{"compound": "AlCl3 adsorbed on Al/Sc-terminated Al3Sc(111) precovered with 10.3 Sc per nm²", "system": "1.16 nm² cell", "method": "rev-vdW-DF2", "remark": "the program warned about an electronic state; an adsorbed state may be short-lived; it may split as it lands", "total net Bader charge summed over the adsorbate atoms [e]": -2.06, "change in surface work function after adsorption [eV]": 0.59, "upper end of the adsorbate's harmonic vibrational spectrum [cm^-1]": 325}
{"compound": "pristine (0001) facet of α-phase Al2O3", "system": "surface Al atom (bonded to 3 O, and to F of the adsorbate; 0.4 Å above the adsorbate-free surface's top heavy atom) beside reacted SF4 (split into F3S (on O) and F (on Al)), surface coverage 0.73 nm⁻²", "method": "HSE06 ΔSCF on r²SCAN+rVV10 geometries", "remark": "its lab check passed, but had no case like this; its calibration, in a metal, may not carry over; other products may be lower", "Al 2p3/2 binding energy (referenced to the vacuum level of the adsorbate-free surface, calibrated to one measured line) [eV]": 77.97}
{"compound": "amorphous In-Zn-O with In:Zn = 5:1", "system": "Zn atom (bonded to 5 O; 2.94 Å from the defect) at an O vacancy holding one H (charge +1; as H on metal; the missing O was bonded to 3 In; nearest metals In at 2.0 Å, In at 2.3 Å, In at 2.3 Å, Zn at 3.0 Å and In at 3.4 Å)", "method": "DFT-r2SCAN", "remark": "such values missed their lab check; a learned potential made the glass", "⁶⁷Zn C_Q [MHz]": 13.3, "asymmetry parameter η of the electric field gradient tensor": 0.78}
{"compound": "SiH2Cl2* → SiH2Cl* + Cl* on Si-terminated C54-TiSi2(111) with preadsorbed C6H6 at 1.7 nm⁻²", "system": "slab area 1.82 × 10⁻¹⁴ cm² per cell", "method": "harmonic transition-state theory on rev-vdW-DF2", "remark": "this method missed its lab check on clean surfaces' barriers; it may split as it lands; the saddle has no imaginary mode on a rigid slab", "log10(kf/s⁻¹) at 200 °C": 10.2, "log10(kf/s⁻¹) at 300 °C": 10.7, "log10(kf/s⁻¹) at 400 °C": 11.0}